Relaxed structures from a DFT study of interstitial Li at the P core of the 30° Shockley partial in GaP (F-43m)

They can include metastable forms and reference structures, such as a clean host or a free molecule. Learned potentials proposed many of the starting structures, and made any amorphous part.

The host after the guest has left (288 Ga and 288 P atoms), relaxed in r2SCAN:
576
Lattice="20.6184 -18.908 0.9328 19.5518 18.908 -0.8187 0 0 15.4207" pbc="T T T"
P 12.015 9.031 -0.345
Ga 27.63 9.853 -0.267
P 16.529 5.887 -0.178
Ga 25.438 6.694 -0.192
P 18.74 9.034 -0.16
P 25.418 9.045 -0.196
Ga 14.257 9.809 -0.229
Ga 20.967 9.823 -0.15
P 14.284 12.182 -0.208
P 21.077 2.745 -0.064
Ga 16.578 3.525 -0.111
Ga 23.283 3.541 -0.086
P 23.228 5.896 -0.14
Ga 18.756 6.673 -0.144
P 20.978 12.183 -0.119
Ga 16.527 12.962 -0.133
Ga 23.204 12.977 -0.141
P 16.583 15.328 -0.053
P 23.241 15.335 -0.065
Ga 21.204 0.388 0.048
Ga 18.829 16.129 -0.025
P 12.347 -0.421 0.135
Ga 14.538 0.364 0.072
Ga 25.837 -2.758 0.239
Ga 12.449 -2.771 0.278
P 28.17 -6.68 0.39
P 30.425 -3.467 0.389
Ga 10.303 -5.948 0.482
Ga 30.408 -5.868 0.481
P 10.271 -3.619 0.508
P 8.076 -6.718 0.583
Ga 5.917 -2.77 0.701
Ga 32.698 -2.782 0.776
P 6.035 -0.403 0.863
Ga 3.851 0.397 0.943
P 32.962 -0.405 1.094
P 39.601 -0.408 1.055
Ga 37.414 0.406 1.107
P 4.067 2.763 1.159
Ga 6.337 3.531 1.228
P 6.387 5.9 1.323
Ga 33.223 3.645 1.392
Ga 30.981 0.643 1.503
P 33.215 5.977 1.456
Ga 8.644 6.643 1.492
P 10.934 2.647 1.621
P 30.994 2.923 1.59
Ga 28.761 6.73 1.619
P 28.754 9.067 1.636
Ga 10.894 9.837 1.556
Ga 13.18 3.475 1.727
P 13.148 5.856 1.655
P 26.56 5.914 1.731
Ga 15.385 6.654 1.734
P 15.38 9.025 1.711
Ga 24.299 9.82 1.74
P 17.733 2.745 1.832
P 24.405 2.749 1.849
Ga 19.947 3.534 1.848
Ga 26.593 3.564 1.772
P 19.886 5.891 1.791
Ga 22.104 6.678 1.785
P 22.079 9.033 1.774
Ga 17.616 9.811 1.764
P 17.634 12.176 1.795
P 24.295 12.169 1.773
Ga 19.868 12.967 1.816
P 19.912 15.329 1.893
Ga 22.143 16.134 1.878
P 15.716 -0.412 1.981
P 22.346 -0.403 1.988
P 28.995 -0.386 1.978
Ga 17.898 0.389 1.965
Ga 24.552 0.394 1.964
P 18.01 -16.136 2.107
Ga 20.245 -15.34 2.082
P 20.245 -3.542 2.106
Ga 15.792 -2.768 2.113
Ga 22.466 -2.761 2.114
Ga 11.15 0.305 2.065
P 20.301 -12.979 2.158
Ga 15.887 -12.164 2.205
Ga 22.539 -12.196 2.173
P 15.878 -9.817 2.234
P 22.556 -9.832 2.201
Ga 18.101 -9.036 2.195
P 18.077 -6.681 2.18
P 24.788 -6.689 2.224
Ga 13.631 -5.927 2.241
Ga 20.299 -5.9 2.169
P 13.596 -3.577 2.179
P 26.993 -3.534 2.21
Ga 11.436 -9.097 2.339
Ga 24.795 -9.058 2.251
Ga 27.025 -5.909 2.294
Ga 29.237 -2.755 2.266
P 29.28 -9.876 2.391
P 11.437 -6.771 2.351
P 31.53 -6.682 2.445
Ga 6.961 -5.957 2.527
Ga 9.183 -2.903 2.496
Ga 33.781 -5.933 2.642
P 6.958 -3.618 2.604
P 33.825 -3.556 2.717
Ga 36.091 -2.783 2.81
P 2.7 -0.404 2.838
Ga 0.516 0.404 2.891
Ga 7.069 0.377 2.851
P 36.257 -0.408 3.009
Ga 34.09 0.455 3.068
P 9.16 -0.617 3.183
P 7.459 2.716 3.166
P 34.249 2.803 3.307
Ga 32.112 6.732 3.414
Ga 9.762 3.426 3.478
Ga 29.849 3.655 3.547
P 9.767 5.823 3.454
P 29.882 5.982 3.54
P 12.014 9.029 3.509
Ga 12.007 6.642 3.555
Ga 14.254 9.814 3.625
Ga 27.631 9.83 3.579
P 14.276 12.189 3.649
P 14.374 2.728 3.688
P 27.699 2.785 3.717
Ga 16.593 3.528 3.738
P 16.533 5.889 3.675
P 23.226 5.893 3.713
Ga 18.76 6.672 3.71
Ga 25.436 6.691 3.664
P 18.74 9.032 3.695
P 25.415 9.038 3.657
Ga 20.966 9.819 3.704
P 20.973 12.176 3.735
Ga 16.52 12.965 3.721
Ga 23.197 12.967 3.713
P 21.075 2.744 3.788
Ga 23.279 3.539 3.769
P 16.568 15.333 3.803
P 23.22 15.322 3.784
Ga 18.814 16.131 3.831
P 12.459 -0.452 3.929
P 19.012 -0.401 3.911
P 25.664 -0.406 3.925
Ga 14.616 0.377 3.888
Ga 21.211 0.387 3.898
Ga 27.837 0.446 3.879
P 21.329 -16.139 4.004
Ga 23.579 -15.346 4.022
P 16.911 -3.549 4.049
Ga 19.119 -2.758 4.023
Ga 16.931 -15.327 4.052
P 16.968 -12.97 4.124
P 23.642 -12.983 4.104
Ga 19.199 -12.186 4.094
P 19.207 -9.827 4.123
Ga 21.437 -9.047 4.126
P 21.42 -6.685 4.107
Ga 16.96 -5.904 4.11
Ga 23.651 -5.91 4.137
P 23.602 -3.546 4.066
Ga 12.496 -2.811 4.113
Ga 25.831 -2.767 4.106
Ga 25.893 -12.221 4.178
P 25.916 -9.847 4.193
Ga 14.766 -9.045 4.175
P 14.746 -6.697 4.166
P 28.166 -6.686 4.25
P 12.549 -9.843 4.261
Ga 28.16 -9.072 4.295
Ga 10.329 -6.06 4.3
Ga 30.407 -5.882 4.345
P 10.351 -3.754 4.305
P 30.422 -3.482 4.267
P 8.079 -6.741 4.428
Ga 5.882 -2.78 4.553
Ga 32.693 -2.776 4.644
P 5.922 -0.413 4.73
Ga 3.772 0.41 4.795
P 39.55 -0.405 4.912
P 32.933 -0.397 4.969
Ga 37.357 0.407 4.97
P 4.062 2.764 5.014
Ga 6.348 3.505 5.097
P 6.39 5.88 5.182
Ga 33.212 3.642 5.276
P 33.211 5.974 5.331
Ga 8.645 6.636 5.351
Ga 10.893 9.834 5.414
P 9.218 -0.622 5.477
Ga 30.957 0.645 5.454
P 10.989 2.677 5.468
P 30.981 2.926 5.474
P 13.163 5.879 5.507
Ga 28.755 6.737 5.488
P 28.752 9.073 5.492
Ga 13.213 3.509 5.578
P 19.888 5.891 5.646
P 26.554 5.918 5.588
Ga 15.397 6.667 5.587
Ga 22.107 6.679 5.641
P 15.385 9.034 5.563
P 22.083 9.034 5.628
Ga 17.62 9.815 5.618
Ga 24.303 9.824 5.594
P 17.636 12.178 5.646
P 24.303 12.176 5.622
P 17.734 2.746 5.689
P 24.392 2.749 5.705
Ga 19.949 3.533 5.705
Ga 26.579 3.57 5.65
Ga 19.868 12.967 5.669
P 19.91 15.327 5.742
Ga 22.139 16.131 5.731
P 15.699 -0.407 5.847
P 22.318 -0.407 5.845
Ga 11.323 0.342 5.809
Ga 17.891 0.39 5.827
Ga 24.513 0.393 5.828
Ga 20.232 -15.34 5.941
P 28.966 -0.394 5.851
P 17.994 -16.138 5.968
P 20.294 -12.98 6.016
Ga 22.532 -12.197 6.032
P 18.073 -6.683 6.043
Ga 20.295 -5.903 6.029
P 13.598 -3.574 6.047
P 20.239 -3.545 5.967
Ga 15.793 -2.763 5.971
Ga 22.457 -2.764 5.974
Ga 15.883 -12.166 6.071
P 15.875 -9.818 6.098
P 22.552 -9.833 6.058
Ga 24.792 -9.061 6.108
Ga 18.098 -9.038 6.056
P 24.783 -6.692 6.081
Ga 13.629 -5.924 6.1
P 26.985 -3.538 6.073
Ga 29.228 -2.762 6.142
P 29.28 -9.882 6.247
Ga 11.435 -9.092 6.213
P 11.434 -6.764 6.225
Ga 27.02 -5.912 6.154
Ga 9.217 -2.9 6.174
P 31.529 -6.685 6.307
Ga 6.97 -5.942 6.372
P 6.982 -3.598 6.433
Ga 33.776 -5.921 6.502
P 33.813 -3.542 6.589
Ga 7.238 0.327 6.601
Ga 36.081 -2.776 6.671
P 2.675 -0.409 6.692
Ga 0.502 0.405 6.739
P 36.224 -0.403 6.883
Ga 34.036 0.444 7.007
P 7.516 2.678 7.013
P 34.234 2.799 7.185
Ga 9.797 3.421 7.336
P 9.779 5.822 7.306
Ga 32.098 6.739 7.29
Ga 29.847 3.651 7.447
P 29.87 5.984 7.4
Ga 12.014 6.648 7.411
P 12.018 9.033 7.365
Ga 27.63 9.856 7.431
P 14.369 2.739 7.546
P 16.535 5.892 7.531
Ga 25.437 6.696 7.526
P 18.743 9.035 7.549
P 25.419 9.047 7.513
Ga 14.258 9.816 7.478
P 14.282 12.188 7.499
P 21.073 2.745 7.648
P 27.689 2.782 7.571
Ga 16.591 3.529 7.596
Ga 23.279 3.54 7.632
P 23.227 5.896 7.57
Ga 18.762 6.674 7.566
Ga 20.97 9.823 7.559
P 20.979 12.182 7.587
Ga 16.526 12.965 7.574
Ga 23.205 12.977 7.563
P 23.243 15.333 7.628
Ga 14.545 0.381 7.74
Ga 27.795 0.435 7.736
P 16.58 15.329 7.65
Ga 18.825 16.129 7.685
P 12.358 -0.421 7.796
P 18.993 -0.4 7.778
P 25.622 -0.405 7.767
Ga 21.196 0.388 7.764
P 21.328 -16.139 7.855
Ga 16.914 -15.331 7.916
Ga 23.579 -15.347 7.878
P 23.592 -3.551 7.922
P 16.899 -3.543 7.913
Ga 19.109 -2.757 7.884
P 16.965 -12.973 7.985
P 23.642 -12.984 7.958
Ga 19.194 -12.189 7.954
Ga 25.895 -12.224 8.031
P 19.205 -9.83 7.981
P 25.918 -9.85 8.046
Ga 14.759 -9.038 8.038
Ga 21.435 -9.05 7.983
P 14.736 -6.688 8.031
P 21.417 -6.689 7.965
Ga 16.952 -5.899 7.971
Ga 23.646 -5.913 7.993
Ga 12.461 -2.777 7.954
Ga 25.815 -2.763 7.964
P 12.542 -9.83 8.135
Ga 28.161 -9.071 8.149
P 28.167 -6.686 8.106
Ga 10.305 -5.947 8.136
P 10.284 -3.614 8.126
P 30.426 -3.474 8.129
Ga 30.406 -5.87 8.202
P 8.079 -6.713 8.278
Ga 5.915 -2.761 8.399
Ga 32.694 -2.712 8.521
P 6.024 -0.4 8.524
Ga 3.842 0.392 8.6
P 39.584 -0.409 8.768
Ga 37.397 0.403 8.811
P 32.845 -0.352 8.894
P 4.078 2.754 8.856
Ga 6.366 3.487 8.935
P 6.398 5.871 9.024
Ga 33.165 3.626 9.151
P 33.207 5.966 9.192
Ga 8.649 6.638 9.199
P 10.982 2.685 9.334
P 30.954 2.898 9.332
Ga 28.749 6.766 9.337
P 28.745 9.102 9.345
Ga 10.896 9.839 9.268
P 9.082 -0.55 9.389
Ga 13.201 3.511 9.439
P 13.164 5.882 9.365
P 26.557 5.92 9.446
Ga 15.397 6.669 9.443
P 15.388 9.036 9.418
Ga 24.303 9.83 9.45
P 17.726 2.747 9.548
Ga 26.596 3.564 9.518
P 19.887 5.89 9.503
Ga 22.106 6.679 9.498
P 22.084 9.036 9.484
Ga 17.623 9.819 9.473
P 17.642 12.183 9.502
P 24.302 12.18 9.477
Ga 19.877 12.973 9.524
P 28.884 -0.396 9.643
P 24.4 2.752 9.566
Ga 19.943 3.531 9.564
P 19.927 15.334 9.596
Ga 22.165 16.137 9.582
P 15.642 -0.396 9.708
P 22.316 -0.405 9.706
Ga 11.168 0.331 9.699
Ga 17.851 0.389 9.686
Ga 24.513 0.395 9.688
P 18.003 -16.14 9.818
Ga 20.236 -15.342 9.794
P 20.235 -3.545 9.824
Ga 15.763 -2.752 9.829
Ga 22.453 -2.763 9.831
P 20.298 -12.982 9.87
Ga 15.874 -12.167 9.929
Ga 22.535 -12.199 9.887
P 22.553 -9.836 9.913
Ga 18.096 -9.038 9.912
P 18.071 -6.682 9.898
P 24.78 -6.697 9.934
Ga 20.293 -5.903 9.885
P 13.558 -3.543 9.902
P 26.971 -3.547 9.924
Ga 30.932 0.638 9.943
P 15.874 -9.817 9.955
Ga 24.791 -9.063 9.96
Ga 13.608 -5.894 9.957
Ga 27.014 -5.914 10.007
Ga 29.196 -2.727 9.973
P 29.283 -9.88 10.099
Ga 11.416 -9.028 10.067
P 11.394 -6.681 10.079
Ga 9.169 -2.754 10.057
P 31.535 -6.681 10.159
Ga 6.967 -5.933 10.227
P 6.98 -3.598 10.289
Ga 33.785 -5.923 10.35
P 33.839 -3.554 10.426
Ga 36.107 -2.782 10.522
P 2.749 -0.403 10.537
Ga 7.266 0.357 10.485
Ga 0.553 0.4 10.593
P 36.323 -0.421 10.724
Ga 34.143 0.374 10.795
P 7.493 2.711 10.883
P 34.254 2.757 11.018
Ga 32.095 6.766 11.129
Ga 9.775 3.441 11.184
P 9.776 5.836 11.163
P 12.019 9.036 11.22
Ga 29.881 3.72 11.267
P 29.862 6.039 11.253
Ga 12.013 6.651 11.267
Ga 14.26 9.816 11.334
Ga 27.631 9.864 11.294
P 14.357 2.739 11.405
P 27.731 2.769 11.425
P 16.531 5.89 11.388
P 23.229 5.897 11.427
Ga 18.759 6.674 11.422
Ga 25.439 6.702 11.378
P 18.743 9.036 11.405
P 25.419 9.054 11.369
Ga 20.971 9.825 11.415
P 14.286 12.188 11.353
P 20.983 12.185 11.444
Ga 16.53 12.965 11.432
Ga 23.211 12.98 11.422
P 21.073 2.746 11.505
Ga 16.581 3.527 11.455
Ga 23.28 3.54 11.486
P 16.589 15.33 11.512
P 23.251 15.337 11.491
Ga 18.836 16.13 11.541
P 18.986 -0.398 11.626
P 25.618 -0.406 11.637
Ga 14.488 0.382 11.622
Ga 21.194 0.389 11.619
Ga 27.802 0.39 11.581
P 21.341 -16.141 11.705
Ga 23.592 -15.354 11.722
Ga 19.102 -2.755 11.737
P 12.282 -0.41 11.68
Ga 16.913 -15.338 11.762
P 16.971 -12.979 11.834
P 23.65 -12.988 11.809
Ga 19.197 -12.191 11.806
P 19.208 -9.832 11.833
Ga 21.437 -9.051 11.837
P 21.419 -6.69 11.818
Ga 16.948 -5.893 11.821
Ga 23.647 -5.914 11.846
P 23.593 -3.553 11.777
P 16.889 -3.538 11.761
Ga 12.425 -2.758 11.829
Ga 25.815 -2.761 11.815
Ga 25.901 -12.222 11.874
P 25.922 -9.847 11.896
Ga 14.759 -9.024 11.887
P 14.73 -6.675 11.877
P 12.538 -9.8 11.973
Ga 28.165 -9.066 12.002
P 28.174 -6.68 11.956
Ga 10.272 -5.873 12.019
Ga 30.411 -5.853 12.047
P 10.223 -3.522 12.024
P 30.44 -3.455 11.958
P 8.07 -6.703 12.142
Ga 5.931 -2.774 12.257
Ga 32.73 -2.748 12.354
P 6.097 -0.412 12.396
Ga 31.01 0.635 12.443
Ga 3.901 0.395 12.471
P 39.613 -0.408 12.626
P 33.056 -0.416 12.732
Ga 37.422 0.401 12.674
P 4.082 2.761 12.714
Ga 6.351 3.529 12.788
P 6.393 5.9 12.882
Ga 33.196 3.632 12.957
P 33.219 5.97 13.02
P 31.001 2.881 13.133
Ga 8.649 6.645 13.058
Ga 10.896 9.841 13.122
P 10.953 2.682 13.184
P 13.156 5.873 13.223
Ga 28.752 6.766 13.199
P 28.746 9.101 13.21
Ga 13.184 3.499 13.297
Ga 26.602 3.563 13.332
P 26.56 5.92 13.298
Ga 15.391 6.664 13.299
P 15.385 9.032 13.274
P 22.083 9.037 13.34
Ga 17.621 9.816 13.329
Ga 24.303 9.831 13.307
P 24.303 12.182 13.339
P 17.724 2.746 13.403
P 24.406 2.752 13.419
Ga 19.941 3.532 13.419
P 19.886 5.891 13.358
Ga 22.105 6.68 13.352
P 17.642 12.18 13.359
Ga 19.876 12.972 13.38
Ga 22.167 16.138 13.441
P 29.083 -0.339 13.482
Ga 17.852 0.388 13.535
Ga 24.524 0.396 13.548
P 19.929 15.334 13.456
Ga 20.246 -15.344 13.645
P 15.646 -0.4 13.556
P 22.326 -0.404 13.563
Ga 11.11 0.335 13.601
P 18.013 -16.139 13.669
P 20.305 -12.982 13.723
Ga 22.541 -12.198 13.738
P 18.075 -6.681 13.746
Ga 20.296 -5.901 13.736
P 20.239 -3.543 13.673
Ga 15.76 -2.755 13.681
Ga 22.458 -2.762 13.683
Ga 15.883 -12.163 13.771
P 15.879 -9.815 13.799
P 22.559 -9.834 13.766
Ga 24.797 -9.058 13.812
Ga 18.1 -9.035 13.762
P 24.791 -6.688 13.787
Ga 13.608 -5.896 13.81
P 13.554 -3.546 13.755
P 27 -3.527 13.768
Ga 29.229 -2.69 13.803
Ga 11.415 -9.026 13.912
P 11.393 -6.68 13.925
Ga 27.027 -5.9 13.855
P 29.283 -9.875 13.955
P 31.534 -6.678 14.009
Ga 9.174 -2.752 14.04
Ga 6.969 -5.931 14.096
Ga 33.787 -5.935 14.208
P 6.981 -3.593 14.165
P 33.841 -3.565 14.284
Ga 36.104 -2.78 14.38
P 2.767 -0.401 14.394
Ga 7.197 0.376 14.369
Ga 0.567 0.4 14.45
P 36.311 -0.413 14.593
Ga 34.144 0.439 14.634
P 9.26 -0.533 14.671
P 7.456 2.73 14.731
P 34.261 2.795 14.861
Ga 9.748 3.426 15.037
P 9.768 5.826 15.021
Ga 32.106 6.741 14.96
Ga 29.88 3.639 15.057
P 29.884 5.976 15.095
Ga 12.005 6.643 15.123
P 14.357 2.723 15.259
P 27.719 2.786 15.271
Ga 27.892 0.44 15.367
P 19.003 -0.401 15.47
P 25.697 -0.397 15.478
P 21.341 -16.14 15.564
Ga 23.59 -15.353 15.58
Ga 16.933 -15.328 15.613
P 16.901 -3.546 15.606
P 23.609 -3.544 15.629
Ga 19.111 -2.757 15.587
P 16.975 -12.971 15.685
P 23.649 -12.987 15.666
Ga 19.203 -12.186 15.657
Ga 25.896 -12.214 15.735
P 19.212 -9.827 15.686
Ga 14.763 -9.039 15.734
Ga 21.441 -9.046 15.689
P 14.739 -6.69 15.721
P 21.425 -6.684 15.671
Ga 16.954 -5.9 15.671
Ga 23.656 -5.908 15.699
P 12.545 -9.829 15.807
P 25.919 -9.841 15.755
Ga 28.163 -9.066 15.858
